Within harmonic transition-state theory on optB88-vdW//rev-vdW-DF2, the reaction MoOBr2* → MoOBr* + Br* on Si-terminated hexagonal MoSi2(10-11) (remark: the same calculation in rev-vdW-DF2 missed its lab check on barriers; the surface itself rearranges) is found to have a log10 of the reverse rate constant in s⁻¹ at 300 °C, per site at unit coverages of 5.7.